Simulation summary

- Ti2Ir3Pt3B2 in P4mm, at 12 GPa: GGA-PBE density of states within about 0.2 eV of the Fermi level 0.505 states/eV per atom